Formula, Symmetry, System, Theory, Remark, Formation energy per atom [eV atom⁻¹]
TeMoO6, "P21/m, No. 11", -, r2SCAN, doubtful: it includes the strain energy of another functional's geometry, -1.26
PbHfO2F2, R3m, -, PBE, -, -2.81
MgCdSnGeO6, R3, -, LDA, doubtful: it includes the strain energy of another functional's geometry, -1.97
CO2, Fm-3m, -, LDA, -, 1.97
CsKCl2, "Cmcm, No. 63", -, r2SCAN, -, -2.19
SnSeTe, P63mc, -, MACE-MPA-0 (machine-learned potential), doubtful: it includes the strain energy of another functional's geometry, -0.09
Tl2ZnBr4, "P21, No. 4", -, TPSS, doubtful: it includes the strain energy of another functional's geometry, -0.95
TlGaTe2 (thallium gallium telluride), "I4/mcm, No. 140", -, r2SCAN, -, -0.46
NaBeAs, "P63/mmc, No. 194", -, PET-MAD-S 1.6 (machine-learned potential), -, -0.54
Hf5SiN8, "R-3m, No. 166", -, PBE, -, -1.36
AlNbO2Se2, "Cmmm, No. 65", -, PBEsol, -, -1.50
Ta2NbCN2, "Cm, No. 8", "ordered, space group Cm, 56% unlike pairs", r2SCAN, doubtful: it includes the strain energy of another functional's geometry, -1.05
Mg3NH3, "Pm-3m, No. 221", -, PET-MAD-S 1.6 (machine-learned potential), -, -0.54
K2TlFeF6, "Fm-3m, No. 225", -, PBE+U, -, -2.70
TiSiO4 (titanium orthosilicate), "Cmmm, No. 65", -, AM05, doubtful: it includes the strain energy of another functional's geometry, -2.80
NbTiC, "P3m1, No. 156", -, SevenNet-l3i5 (machine-learned potential), -, -0.60
HfZr3Mo2N6, "P-3m1, No. 164", -, PBEsol, -, -1.20
W2Ta2SeTe7, "Pm, No. 6", -, r2SCAN, doubtful: it includes the strain energy of another functional's geometry, -0.29
MgZn2O3, "P3m1, No. 156", -, PBEsol, -, -1.90
Ge2HfN4, Cc, -, SCAN, doubtful: it includes the strain energy of another functional's geometry, -0.63
Ga3AlO6, "R3, No. 146", -, SevenNet-0 (machine-learned potential), -, -2.15
YHgV3O8, "Cmc21, No. 36", -, PBE+U, -, -2.48
InGaSSe, R3m, -, rev-vdW-DF2, -, -0.56
SmKO2, "P63/mmc, No. 194", -, SCAN, doubtful: it includes the strain energy of another functional's geometry, -2.53